Calculated properties

Si self-diffusion along the Σ3 (111)[1-10] symmetric tilt grain boundary in diamond-cubic Si, charge 0 by r²SCAN (remark: not checked against measurements; a filled level lies in the conduction band, so the defect's own charge may not be the cell's) -> migration barrier of the Si self-interstitial (along [1-10]) 0.31 eV, migration barrier of the Si self-interstitial (along [11-2]) 0.31 eV
gaseous AuS, name: gold monosulfide by G0W0@ωB97X-D3(BJ)//ωB97X-D3(BJ) (remark: not checked against measurements) -> binding energy of occupied level 7 (counted from the highest, with levels of like energy grouped) 12.7 eV, binding energy of occupied level 8 (counted from the highest, with levels of like energy grouped) 13.0 eV, binding energy of occupied level 9 (counted from the highest, with levels of like energy grouped) 13.3 eV, binding energy of occupied level 10 (counted from the highest, with levels of like energy grouped) 20.5 eV, binding energy of occupied level 11 (counted from the highest, with levels of like energy grouped) 21.6 eV
fluorinated monoclinic HfO2(-111), with 18.3 F per nm², reaction Hf* + 4 F* + 2 CH3OH(g) → Hf vacancy + HfF2(OCH3)2(g) + 2 HF(g) at a top Hf atom (originally bonded to 6 F; already out on the surface, 6.3 Å from its lattice site), in a rebuilt form of the surface, 1.31 nm² cell by rev-vdW-DF2//r²SCAN+rVV10 (remark: r2SCAN+rVV10 missed its lab check on which materials etch; the surface has many rebuilt forms, and lower ones may exist; the surface is metastable, as it has a lower form) -> overall reaction energy per atom removed 2.77 eV
aqueous [Mg(C2H4NO2)(OH)(H2O)3] complex, octahedral, singlet, ligand bound by 1 amine N and 1 carboxyl O; ligand, in any protonation state: glycinate by B3LYP-D4/C-PCM with no outer waters -> highest harmonic wavenumber 3840 cm-1
beta-Si3N4 (space group P63/m), Sc on Si's site, charge 0, spin 1/2, about Cs symmetry, nucleus: N with 3 Si at 1.75 to 1.77 Å, 2.83 Å from the atom with the most spin, mean of 2 alike by DD-PBE0 on HSE06 geometries -> isotropic ¹⁴N hyperfine coupling a 7.53 MHz, axial ¹⁴N hyperfine coupling b (A∥ = a + 2b) 5.98 MHz, quadrupole coupling eQVzz/h of ¹⁴N -1.26 MHz, net spin on the atom (in its Voronoi cell) 0.105 electrons
the aqueous equilibrium [La(C2H4NO2)(H2O)8]²⁺ ⇌ [La(C2H4NO2)(OH)(H2O)6]⁺ + H2O + H⁺, ligand, in any protonation state: glycinate by r²SCAN-D4/SMD//B3LYP-D4 with 12 explicit outer waters (remark: the same calculation in ωB97M-V/SMD missed its lab check; the method's mean absolute error on like measurements is 2.6 log units) -> pKa at 25 °C 7.9
otherwise bare GaSb(110), reaction AsH2* → AsH* + H* (decomposition of an adsorbed fragment; the group's H moves to a surface Sb atom that is three or more bonds from its site, and its As atom bonds to a surface Ga atom that is two bonds from its site) at two bonded surface atoms (Ga-AsH2 and Sb-H), in-plane supercell area 1.58 nm² by rev-vdW-DF2//r²SCAN+rVV10 (remark: not checked against measurements; the surface rearranged as it relaxed) -> reaction energy 1.15 eV, reaction energy (to the product, at the best site found) 0.36 eV
La-doped HfO2/SiO2 on Si(001), O atom (bonded to 1 P at 1.65 Å and 1 Si at 1.66 Å with an angle of 147°; bonded to the added P; at the Si/SiO2 interface at the channel's lower face) at a Si dangling bond (backed by two Si and one O) with P in place of the Si (charge 0; 0.3 Å into the Si from the Si/SiO2 interface at the channel's lower face) in a stack by r²SCAN ΔSCF on HSE06 geometries (remark: atoms' shifts narrowly missed their lab check; one small model of the interface) -> core-level O 1s binding-energy shift (relative to the same atom without the defect) 0.14 eV
TS-1 of the aqueous Si–N bond cleavage of Si(NHSiH3)(OH)2–NHSiH3 (cluster representing Si3N4) by HF2⁻ with NH4⁺, 3 further explicit waters, etchant at 1 mol/L, its parts already together, associative path; at this point: Si-F forms by B3LYP-D4/C-PCM -> Si-N distance (bond to the leaving group) 1.722 Å, magnitude of the imaginary frequency 98 cm-1, Si-F distance (forming bond) 2.293 Å, angle between the forming bond and the bond to the leaving group 82 degrees
α-cristobalite SiO2(101) with a single-silanol density of 4.9 nm⁻², reaction O-Si(SiCl3)Cl2* + NH3 → O-SiCl2(NH2)* + SiHCl3 (co-reactant's ligand exchange; following O-H* + Si2Cl6 → O-Si(SiCl3)Cl2* + HCl; the grafted Si is bonded to one O of the surface; SiCl3 = trichlorosilyl), A_cell = 1.63 nm² by r²SCAN+rVV10 -> H-Si distance at the transition state (a bond that the reaction forms) 3.09 Å, Si-N distance at the transition state (a bond that the reaction forms) 1.85 Å, N-H distance at the transition state (a bond that the reaction breaks) 1.03 Å, Si-Si distance at the transition state (a bond that the reaction breaks) 3.17 Å
outward diffusion of C at the Al-terminated γ-TiAl(110) surface, indices of the four-atom cell, 1.5 C atoms/nm², from its most stable site up to 2.15 Å deep to that on the surface by r²SCAN+rVV10 on rescaled rev-vdW-DF2 geometries (remark: not checked against measurements; the slab may have a lower magnetic state) -> overall barrier (without zero-point energy) 2.42 eV
clean Cu(110), ordered monolayer of the amine C8H19N (R-NH2 → RNH2*, R = octyl), 5.58 molecules/nm², 1 per cell by rev-vdW-DF2 (remark: this kind of calculation missed its lab check; such tilts were far too large) -> tilt of the tails from the surface normal 4 degrees